crystal & symmetry & case & method & remark & principal ¹³C hyperfine coupling constant of smallest magnitude [MHz] & A(¹³C) principal value (second largest in magnitude) [MHz] & largest-magnitude principal value of the ¹³C hyperfine tensor [MHz] & part of the ¹³C hyperfine constant a_iso due to core-electron spin polarization [MHz] \\
\hline
4H-SiC & P63mc & interstitial C next to interstitial N, 4H polytype, charge 0, spin 1/2, about C1 symmetry, nucleus: C with 1 N at 1.43 Å, 1 C at 1.50 Å and 2 Si at 1.84 to 1.85 Å, 1.5 Å from the atom with the most spin & DFT-HSE06 & this charge is never the stable one & -7.21 & -22.5 & -24.8 & -3.45 \\